Calculated properties

Compound  Case  Method  Remark  Result
adsorbed CH3C on Al/Rh-terminated RhAl(110)  -  rev-vdW-DF2  this method missed its lab check  formation energy ΔE_f with respect to gaseous CH4 and H2 2.18 eV
a-In–Ga–Zn–O with cation ratio In:Ga:Zn = 2:2:1  In atom (bonded to 7 O; to 6 O without the defect; 2.81 Å from the defect) at interstitial H (charge -1; as a hydroxyl; nearest metals Zn at 2.4 Å, In at 2.7 Å, In at 2.8 Å, Ga at 2.9 Å and In at 3.1 Å)  HSE06 on r²SCAN geometries  such values missed their lab check, which had only other elements; a learned potential made the glass; metals trap two of the electrons, and in HSE06 such forms are almost never as stable as charge +1  ¹¹⁵In C_Q 166 MHz